Calculated properties

Sc2FePtC (P4/mmm) by r2SCAN meta-GGA → electric field gradient (EFG) Vzz at platinum nuclei 17.2 ×10²¹ V/m², (Vxx − Vyy)/Vzz at the Pt site 0.00